When trigonal TaWMoP<sub>3</sub> (P3m1) is calculated with revTPSS, the energy of formation is -0.68 eV/atom.